{"compound": "Na2SrTa2O7", "space_group": "I4/mmm", "method": "r2SCAN", "bulk modulus B [GPa]": 127}
{"compound": "BaSrBe4As4", "space_group": "P4/mmm", "method": "r2SCAN", "E_f [eV per atom]": -0.76}
{"compound": "HgBrCl", "space_group": "Pnma", "method": "r2SCAN+rVV10", "E_f [eV per atom]": -0.68}
{"compound": "alpha-iron(II) sulfate", "experimental value": "ordered moment 4.1 μB (CrVO4 type, for Fe)", "method": "r2SCAN+U", "maximum local magnetic moment [Bohr magnetons]": 3.46, "net magnetization [T]": 0.00, "energy by which FM order is favored over the best competing order [meV per magnetic atom]": -5.9}